DFT results

Q: What does r²SCAN give for SnAuMg3 [No. 51]?
A: The density of states at the Fermi level with spin-orbit coupling is 0.33 per eV per atom.

Task: estimate the r²SCAN result for ZrMn3P2 [C2/m].
Answer: total magnetic moment per atom 0.52 Bohr magnetons per atom